First-principles data

uncovered TiN(100) vs. amorphous Si3N4 functionalized with NH2 at 4.3/nm² and NH at 4.3/nm², initial uptake of bis(ethylcyclopentadienyl)ruthenium after the inhibitor butyltrihydroxysilane (100 Pa; a full layer wherever it stays), under 10 Pa of precursor by transition-state theory on r2SCAN+rVV10 (no better than guessing on published processes) (remark: this method missed its lab check on sticking probabilities; first steps on ideal surfaces, not a film's selectivity; one patch of a glass that a learned potential made; the slab has a lower form; this approach missed its lab check on selectivity; uptake on Si3N4 may be too high; uptake on TiN(100) may be too low) => base-10 logarithm of the TiN(100)-to-Si3N4 uptake rate ratio at 150 °C -72.0, base-10 logarithm of the TiN(100)-to-Si3N4 uptake rate ratio at 250 °C -58.2, base-10 logarithm of the TiN(100)-to-Si3N4 uptake rate ratio at 350 °C -48.7